Computed values

ZrNAt (space group Pmmn) was studied in r²SCAN+rVV10, where its nearest-neighbour bond length d(Zr–N) equals 2.15 Å and its nearest-neighbour bond length d(Zr–At) equals 3.06 Å.

Ba₄UPu₃O₁₂ (space group P1̄, #2) was studied in r²SCAN+U, where its nearest-neighbour bond length d(U–O) equals 2.13 Å, its nearest-neighbour bond length d(Pu–O) equals 2.17 Å and its nearest-neighbour bond length d(Ba–O) equals 2.77 Å.

Within r2SCAN, ordered Zr₀.₅Ti₀.₅Rh (space group P4/mmm, #123) is found to have a nearest-neighbour bond length d(Ti–Rh) of 2.62 Å and a nearest-neighbour bond length d(Zr–Rh) of 2.93 Å.

Within r2SCAN, Ce₅Si₄ (space group P4₁2₁2, #92) is found to have a smallest silicon–silicon separation d_min of 2.44 Å and a nearest-neighbour bond length d(Ce–Si) of 2.98 Å.

SrYAgS₃ (space group Cmcm, #63) was studied in r2SCAN, where its nearest-neighbour bond length d(Ag–S) equals 2.49 Å, its nearest-neighbour bond length d(Y–S) equals 2.79 Å and its nearest-neighbour bond length d(Sr–S) equals 2.97 Å.

BiNbO₄ (space group C2, #5) was studied in r2SCAN, where its nearest-neighbour bond length d(Nb–O) equals 1.86 Å and its nearest-neighbour bond length d(Bi–O) equals 2.15 Å.

GaIrO₄ (space group P2₁/c, #14) was studied in r2SCAN, where its nearest-neighbour bond length d(Ir–O) equals 1.93 Å and its nearest-neighbour bond length d(Ga–O) equals 1.95 Å.

Within r2SCAN, BaPr₂In₂O₇ (space group P4₂/mnm, #136) is found to have a nearest-neighbour bond length d(In–O) of 2.11 Å, a nearest-neighbour bond length d(Pr–O) of 2.31 Å and a nearest-neighbour bond length d(Ba–O) of 2.76 Å.